* Na2FeAgAs2 in P-4m2: r2SCAN density-of-states mass of the electrons 9.54 mₑ, electron mass in the lightest direction 1.88 mₑ, electron mass in the heaviest direction 8.07 mₑ, electrons' distance to the next band at their edge 0.35 eV, density-of-states mass of the holes 1.32 mₑ, hole mass in the lightest direction 0.25 mₑ
* CsAuBr3 perovskite in I4/mmm: PBE0 energy of formation -1.0 eV per atom
* Rb₄MnZr₂Cl₁₂ in R3̄m, No. 166: r2SCAN+rVV10 density 3.22 g/cm³, energy above competing phases 55 meV/atom, cohesive energy 3.98 eV/atom
* YCd₂InS₄ in P3̄m1, No. 164: a calculation of effective masses (r2SCAN on HSE06's structure, without spin-orbit coupling) mean hole mass in r2SCAN 1.08 mₑ, density-of-states mass of the electrons 0.22 mₑ, electron mass in the lightest direction 0.20 mₑ, electron mass in the heaviest direction 0.32 mₑ, electrons' distance to the next band at their edge 1.55 eV, density-of-states mass of the holes 4.09 mₑ
* LiCu₂NbS₄ in P4̄2m, No. 111: r2SCAN+rVV10 density 3.65 g/cm³, energy above competing phases 35 meV/atom, cohesive energy 4.50 eV/atom
* K2NiF4-type Sr₂HfO₄: HSE06 energy of formation -3.2 eV per atom
* NiAs-type titanium(II) sulfide: r2SCAN+rVV10 density 4.52 g/cm³, energy above competing phases 66 meV/atom, cohesive energy 5.63 eV/atom, states at Fermi level 0.69 per eV per atom [experimental value: density 4.46 g/cm³]
* Y3NiC4 in Immm: r2SCAN volume 14 Å³ per atom
* CuTe₂Br in P2₁/c, No. 14: HSE06+D3 calculated least direct gap 1.55 eV, density 6.17 g/cm³, energy above competing phases -28 meV/atom [experimental value: optical gap 1.2 eV (single crystal, 298 K, spectral reflectance)]
* Ba₂AcNb₇O₁₇ in P2/m, No. 10: r2SCAN energy of formation -3.0 eV per atom
* MoP₄ (molybdenum tetraphosphide) in C2/c, No. 15: r2SCAN energy of formation -0.4 eV per atom
* NiCr₂S₄ in C2/m, No. 12: r2SCAN+rVV10 density 4.30 g/cm³
* CaMg₂ in Fd3̄m, No. 227: r2SCAN, for the best-conducting or the mean polarisation energy of the lowest plasmon for the best-conducting or the mean polarisation 10.06 eV
* RaBaZnN₂ in P4/mmm, No. 123, carriers: both: HSE06 with spin-orbit coupling where it matters, averaged at 300 K mean hole mass in HSE06 0.77 mₑ
* Cs₂BiReO₆ in C2/c, No. 15: r2SCAN, of the electrons alone, at long wavelengths refractive index 1.677, birefringence 0.156
* MgPH in C2, No. 5: r2SCAN+rVV10 net moment 0.0 μB per atom